Computed values

Crystal; Case; Functional; Remark; Result
HfO2:Mg (Pca2₁, 6.25% cation-site substitution, 3.12% of O sites vacant for charge balance); stress-free, one quasi-random Hf30Mg2O62 cell, single domain, axis 1 the long one and 3 along the polarization as counted from fluorite; DFT-HSE06; not checked against measurements; "piezoelectric tensor component d33 -0.8 pm/V; piezoelectric tensor component d31 -2.3 pm/V; piezoelectric tensor component d32 -1.5 pm/V; piezoelectric tensor component d15 -1.2 pm/V; piezoelectric tensor component d24 6.4 pm/V; effective thin-film piezoelectric constant d33,f, clamped in plane, along c -1.91 pm/V"
gas-phase reaction Al(iPr-amd)(C2H5)2 → Al(iPr-amd) + CH3CH2CH2CH3; iPr-amd: N,N'-diisopropylacetamidinate; RPBE//PBE0-D3(BJ); not checked against measurements; enthalpy of reaction at 298 K 113.4 kJ mol⁻¹